DFT results

[PBEsol on rescaled r2SCAN geometries] trinickel silicide (Pm-3m), one O atom captured by the Ni monovacancy (remark: not checked against measurements): log10 of the vacancy concentration per host atom required to trap 50% of the O at 100 °C = -21.8, log10 of the vacancy concentration per host atom required to trap 50% of the O at 400 °C = -12.6, log10 of the vacancy concentration per host atom required to trap 50% of the O at 800 °C = -8.3